OH/NH-terminated β-Si3N4(0001) with 6.0 OH nm⁻² and 6.0 NH nm⁻², N atom (in C8H25N4Zr; bonded to H, 2 C and Zr) of reacted Zr(NMe2)4 (turned into C8H25N4Zr (with H from the slab, on O)), surface coverage 0.67 nm⁻² by r2SCAN ΔSCF on r2SCAN+rVV10 geometries (remark: its lab check passed, but had no case like this; the surface is metastable, as it has a lower form; other products may be lower) => BE(N 1s) relative to E_vac of the surface prior to adsorption (single-line experimental calibration) 405.84 eV, N 1s core-level shift with respect to the substrate line 3.02 eV, initial-state contribution to the N 1s core-level shift relative to the substrate peak 2.20 eV, final-state contribution to the N 1s core-level shift relative to the substrate peak 0.82 eV